DFT results

Calculations on Ag2Zn2AlGaSe6 (P1) (-4.5% uniaxial strain along [010]) with MACE-MPA-0 (machine-learned potential) yield a strain energy Es of 8.272 meV per atom and a uniaxial stress (+ tensile, − compressive) of -2.229 GPa.
Calculations on Rb3CoH6 (Fm-3m) with hybrid DFT (HSE06) yield a ΔEf of -0.24 eV per atom.
With DFT (r2SCAN), we obtain for the strontium calcium magnesium hydride SrCaMgH6 (P3m1) a cell volume per atom of 11.2 Å³/atom.
Calculations on CSbV2 (P63/mmc) (+4.5% biaxial strain parallel to (0001)) with DFT-LDA yield a DOS within ~0.2 eV of EF of 0.978 states/eV per atom.
With DFT (PBEsol), we obtain for Bi2O7Si2 (C2/m) a cell volume per atom of 13.9 Å³/atom.
Calculations on the barium strontium zirconium oxide BaSrZr2O6 (R3m) with rigid-ion Morse (force field) (remark: doubtful) yield a cell volume per atom of 14.6 Å³/atom.
Calculations on GdO2 (Fm-3m) with HISS yield a DOS within ~0.2 eV of EF of 0.627 states/eV per atom, a spin polarization near the Fermi level of 100 %, a highest spin moment of any atom of 6.940 Bohr magnetons and a relative energy E_rel (reference: C2/m structure) of 578.3 meV per atom.
Calculations on C4Cl3CoO4Ge (R3) (on the lattice of C4Cl3CoO4Si) with DD-r²SCANH yield a theoretical minimum direct band gap of 6.699 eV.
Calculations on PbZn3SSe3 (Pmm2) (+1.5% uniaxial strain along [010]) with DFT (PBEsol) yield an average electron effective mass of 0.28 m₀.
With hybrid DFT (HSE06), we obtain for NiCuAl2 intermetallic (P4/mmm) (-1% biaxial strain parallel to (001)) a DOS within ~0.2 eV of EF of 0.174 states/eV per atom, a mean carrier speed at the Fermi energy of 12.60 10⁵ m/s, a strain energy Es of 1.441 meV per atom and an average in-plane normal stress (+ tensile, − compressive) of -1.439 GPa.
Calculations on Cs6OSe2 (P-3m1) with DFT (r2SCAN) yield a theoretical bandgap energy of 2.25 eV.
Calculations on Mg3Cd2HgSe6 (P3m1) (at 8 GPa) with BLYP yield a cell volume per atom of 25.9 Å³/atom.